{"formula": "aqueous species Ag(SO₄)₂(H₂O)³⁻", "case": "T-shaped, singlet, ligand bound by 2 sulfuryl O; ligand, in any protonation state: sulfate", "xc": "B3LYP-D4/C-PCM with 12 explicit outer waters", "mean bond length from Ag to the ligand's sulfuryl O [Å]": 2.354, "mean Ag–O(aqua) distance [Å]": 2.273, "count of donated hydrogen bonds to outer-sphere water": 1, "number of HOH···solute hydrogen bonds from the outer waters": 12}